## Sc4CSeS2 (space group Cccm)
HSE06 results
remark: doubtful: it includes the strain energy of another functional's geometry
formation enthalpy: -1.65 eV/atom

## Cu4HgSn (space group C2/m)
PBEsol results
V/N: 14.7 Å3/atom

## monoclinic SmO₂ (space group C2/m)
PBEsol results
V/N: 13.4 Å3/atom

## monoclinic KInP₂S₇ (space group C2), external pressure of 1 GPa
PBEsol results
calculated VBM–CBM gap: 2.02 eV

## CuAu-I ordered InGaAs₂
TASK results
median photon energy of the optical transitions: 4.626 eV

## orthorhombic Ba₄Au₂BiP (space group Pmmm), sheared by +1.12% between the [001] and [010] axes
HSE06 results
calculated VBM–CBM gap: 0.39 eV

## TiMo4In (space group F-43m)
PET-OMat-S (machine-learned potential) results
G_Hill: 58.26 GPa
aggregate Young's modulus Y (VRH): 157.5 GPa
c11: 239.1 GPa
c12: 145.6 GPa
c44: 67.52 GPa
polycrystalline Poisson's ratio ν (Hill average): 0.351

## tetragonal GeBi₂Te₄ (space group I4̄m2)
r2SCAN results
formation enthalpy: -0.06 eV/atom
experimental value: GeBi2Te4 (R-3m): formation enthalpy -114 kJ/mol